Calculations on the (11-20) surface of BaCaNi4Ge2 (space group P-6m2) (6.1 Å film) with r²SCAN yield a work function of 3.24 eV.
Calculations on the Al4Cu2Co(0 0 1) surface (space group C2/m, monoclinic) (8.0 Å film) with PBEsol yield a work function of 4.02 eV.
With HSE06, we obtain for the ZnCoLa(10-10) surface (space group P-62m, hexagonal) (12.1 Å film) a work function of 2.79 eV.
Calculations on the Ga2TiZr2(1 0 0) surface (space group P4/mbm, tetragonal) (3.5 Å film) with r2SCAN+D3(BJ)-ATM yield a work function of 3.93 eV.
Calculations on the Pd8Fe2Sb(1 0 0) surface (space group C2/m, monoclinic) (6.7 Å film) with HSE06 yield a work function of 4.36 eV.
Calculations on the pyrite palladium pernitride(1 1 0) surface (5.1 Å film) with HLE17 yield a work function of 5.93 eV.
Calculations on the IrCr(1 0 0) surface (space group Pmma, orthorhombic) (12.5 Å film) with vdW-DF-cx yield a work function of 4.79 eV.
With r²SCAN, we obtain for the CuPt2Ti(1 0 0) surface (space group I4/mmm, tetragonal) (3.9 Å film) a work function of 5.04 eV.
Calculations on a sheet of TiSnTaS6 (space group Cm) (2 layers) with rev-vdW-DF2 yield a work function of 5.82 eV.
With HSE06, we obtain for the (1 0 0) face of OsTe2 (osmium ditelluride) (space group Pnnm, orthorhombic) (15.8 Å film) (remark: doubtful) a work function of 4.62 eV.
With r²SCAN, we obtain for the (101) surface of Nb8Ru (space group I4/mmm) (12.3 Å film) a work function of 3.62 eV.
Calculations on a film with its surfaces parallel to the (101) planes of Pd2Pt4Mg2B (about 9 Å thick ({111} on the underlying cubic axes), with Cd for the outermost Mg) with r²SCAN yield a work function of 5.03 eV.
Calculations on a film with its surfaces parallel to the (001) planes of SnLa (about 13 Å thick, with Eu for the outermost La) with r²SCAN yield a work function of 3.17 eV.
Calculations on the AgAuYCa(1 1 0) surface (space group F-43m, cubic) (10.1 Å film) with rMS-RPBEl yield a work function of 2.83 eV.
With HSE12s, we obtain for the AgPd2W(1 1 0) surface (space group P4/mmm, tetragonal) (7.9 Å film) a work function of 4.33 eV.
With PBEsol+SOC, we obtain for the Al2AgTi(1 0 0) surface (space group I-4m2, tetragonal) (7.8 Å film) a work function of 4.32 eV.
Calculations on the (110) surface of Mo2RhNi (space group Pmmm) (8.8 Å film) with TASK yield a work function of 4.47 eV.
Calculations on the VTi(0 0 1) surface (space group P4/nmm, tetragonal) (6.4 Å film) with r2SCAN+D3(BJ) yield a work function of 3.36 eV.
Calculations on the NiPt2Fe3(1 0 0) surface (space group C2/m, monoclinic) (19.2 Å film) with r²SCAN yield a work function of 4.95 eV.
With r2SCAN+D3(BJ)-ATM+SOC, we obtain for the Al3IrTa2(10-10) surface (space group P63/mmc, hexagonal) (4.4 Å film) a work function of 4.01 eV.
Calculations on the (001) surface of Ag2Te2Se (space group C2/m) (17.1 Å film) with HSE06 yield a work function of 5.60 eV.
With PBEsol, we obtain for a film with its surfaces parallel to the (110) planes of AgZr2Hf (about 9 Å thick, with Nb for the outermost Zr) a work function of 3.99 eV.
Calculations on the (10-10) surface of Ni7Cu2 (space group P-62m) (17.6 Å film) with PBEsol yield a work function of 5.09 eV.
Calculations on the RuY2Ca(1 1 0) surface (space group P4/mmm, tetragonal) (4.8 Å film) with r2SCAN+rVV10 yield a work function of 3.16 eV.
Calculations on a (11-20) film of CoNiCu3 (about 7 Å thick, with Ir for the outermost Co) with PBEsol yield a work function of 4.66 eV.
Calculations on the Cu5Ni2Co(11-20) surface (space group R3m, rhombohedral) (3.7 Å film) with PBEsol yield a work function of 4.54 eV.
Calculations on the Sn2RhCa(0 0 1) surface (space group Cmcm, orthorhombic) (11.2 Å film) with SCAN+rVV10 yield a work function of 4.16 eV.
With r²SCAN, we obtain for a (100) film of NbW8 (about 10 Å thick) a work function of 4.37 eV.
Calculations on the Ti2Si(10-10) surface (space group P-62m, hexagonal) (5.9 Å film) with LDA yield a work function of 4.04 eV.
With r²SCAN, we obtain for the Au2Nb(10-10) surface (space group P6/mmm, hexagonal) (8.0 Å film) a work function of 5.25 eV.
Calculations on a film with its surfaces parallel to the (010) planes of Al2GaNiPd2Hf3 (about 12 Å thick ({10-10} on the underlying hexagonal axes), with Au for the outermost Pd) with vdW-DF-cx yield a work function of 4.32 eV.
With r2SCAN+SOC, we obtain for the Au4BaAs2(1 0 0) surface (space group C2/m, monoclinic) (12.0 Å film) a work function of 3.98 eV.